First-principles data

## PbMgBiH [P4/nmm, tetragonal]
WC results
density of states within about 0.2 eV of the Fermi level: 0.115 states/eV per atom

## Sc6Al2CN [Fm-3m, cubic], ε_[111] = +1.2%, uniaxial
rev-vdW-DF2 results
density of states within about 0.2 eV of the Fermi level: 0.343 states/eV per atom

## Ti2CO [R3m, rhombohedral]
GGA-PBEsol results
density of states within about 0.2 eV of the Fermi level: 0.215 states/eV per atom
mean Fermi velocity: 2.923 10⁵ m/s
shear modulus (Hill average): 152.1 GPa
Young's modulus (Hill average): 376.9 GPa
elastic constant C11: 472.9 GPa
elastic constant C12: 119.2 GPa

## WP2 [C2/m, monoclinic], [100] axis strained by +3%, remaining dimensions unchanged
HSE results
density of states within about 0.2 eV of the Fermi level: 0.187 states/eV per atom
energy relative to the unstrained cell: 18.19 meV/atom
uniaxial stress, positive in tension: 12.87 GPa